Computed values

Crystal  Symmetry  Method  Remark  E_mix (ref. KAcPb₂Se₄ and KAcSn₂Se₄, both I4/mmm) [meV/atom]
KAcSnPbSe₄  I4̄m2  PBEsol  doubtful: the cell and its end members may not have kept one structure  0.295